DFT results

The band of the Si-N stretch of NH2 bonded to Si (mixed with the motion of the slab's own bonds; one mode per cell) at the reacting site before the step N-H* + SiMe3(NMe2) → N-SiMe3* + HNMe2 on dimerized Si(100)-(2×1) slab with one Si–NH<sub>2</sub> and one Si–H bond per dimer (all Si–NH<sub>2</sub> on the same side of the row) (1.2 nm² supercell) was studied in DFT-PBEsol (remark: not checked against measurements), where its surface-normal component of the infrared intensity per cell equals 10 km/mol.